First-principles data

With PBEsol, we obtain for RhCa2O4 [I4/mmm] a reflectance at 589 nm of 17.43 %, a refractive index at 589 nm of 2.278, an extinction coefficient at 589 nm of 0.539, a refractive index at 193 nm of 1.778 and an extinction coefficient at 193 nm of 1.340.
With PBEsol, we obtain for IrAlO4 [I41md] (remark: doubtful: two programs disagree under PBEsol) a reflectance at 589 nm of 25.45 %, an extinction coefficient at 589 nm of 1.229 and an extinction coefficient at 193 nm of 1.085.
With AM05, we obtain for PdPt3Ge8 [Pm-3m] (remark: doubtful) a reflectance at 589 nm of 59.64 %, a refractive index at 589 nm of 2.541 and an extinction coefficient at 589 nm of 3.556.
With r²SCAN, we obtain for SbNiF6 [R-3] (at 3 GPa) a reflectance at 589 nm of 21.34 %, a refractive index at 589 nm of 2.085, an extinction coefficient at 589 nm of 1.042, a refractive index at 193 nm of 1.620 and an extinction coefficient at 193 nm of 0.537.
Calculations on SnAg3Pt4 [I4/mmm] ((110) plane strained biaxially by -2.4%) with PBEsol yield a reflectance at 589 nm of 59.43 %, a refractive index at 589 nm of 2.644, an extinction coefficient at 589 nm of 3.576, a refractive index at 193 nm of 1.633 and an extinction coefficient at 193 nm of 1.661.
Calculations on Al4Co5Ti [P4/mmm] with PBEsol yield a reflectance at 589 nm of 48.94 %, a refractive index at 589 nm of 3.111, an extinction coefficient at 589 nm of 2.733, a refractive index at 193 nm of 1.841 and an extinction coefficient at 193 nm of 2.189.
Calculations on ordered PbZnSe0.5Te1.5 [P-4m2] (same cell size and shape as Cd2Zn2SeTe3) with PBEsol yield a reflectance at 589 nm of 37.67 %, a refractive index at 589 nm of 3.751, an extinction coefficient at 589 nm of 1.224, a refractive index at 193 nm of 1.345 and an extinction coefficient at 193 nm of 2.231.
Calculations on Ta2AlTiO8 [P2] with r²SCAN yield a reflectance at 589 nm of 12.11 %, a refractive index at 589 nm of 1.986, an extinction coefficient at 589 nm of 0.349, a refractive index at 193 nm of 2.158 and an extinction coefficient at 193 nm of 1.458.
Calculations on Cu5Ta [P4/mmm] with r²SCAN yield a reflectance at 589 nm of 72.34 %, a refractive index at 589 nm of 1.614, an extinction coefficient at 589 nm of 4.062 and an extinction coefficient at 193 nm of 2.059.
Calculations on CaH2 [Fm-3m] with LDA yield a reflectance at 589 nm of 14.68 %, a refractive index at 589 nm of 2.242, an extinction coefficient at 589 nm of 0.002, a refractive index at 193 nm of 1.660 and an extinction coefficient at 193 nm of 1.179.
Calculations on CaNbVO6 [P-1] (P-1 order with 67% unlike pairs) with r²SCAN (remark: doubtful: two programs disagree under PBEsol) yield a reflectance at 589 nm of 16.68 % and an extinction coefficient at 193 nm of 1.212.
With PBEsol, we obtain for Al6PtCo5 [Cmmm] a reflectance at 589 nm of 45.42 %, a refractive index at 589 nm of 2.637, an extinction coefficient at 589 nm of 2.469, a refractive index at 193 nm of 2.262 and an extinction coefficient at 193 nm of 2.321.
Calculations on TaP [I41md] ((100) plane strained biaxially by +1.5%) with LDA yield a reflectance at 589 nm of 47.41 %, a refractive index at 589 nm of 4.104, an extinction coefficient at 589 nm of 2.272, a refractive index at 193 nm of 2.405 and an extinction coefficient at 193 nm of 2.515.
With PBEsol, we obtain for MoCl3 [Pm-3m] (at 1 GPa) (remark: doubtful: two programs disagree under PBEsol) a reflectance at 589 nm of 40.66 %, a refractive index at 589 nm of 0.297 and an extinction coefficient at 589 nm of 0.566.
Calculations on SnSe [I4/mmm] with LDA yield a reflectance at 589 nm of 60.42 %, an extinction coefficient at 589 nm of 3.857, a refractive index at 193 nm of 1.346 and an extinction coefficient at 193 nm of 1.579. As measured, SnSe (orthorhombic distorted rock salt, Pnma) has a refractive index of 3.9 (300 K).
Calculations on TaTi5SiC3 [P3m1] with revTPSS yield a reflectance at 589 nm of 51.41 %, a refractive index at 589 nm of 3.153, an extinction coefficient at 589 nm of 2.951, a refractive index at 193 nm of 1.582 and an extinction coefficient at 193 nm of 2.321.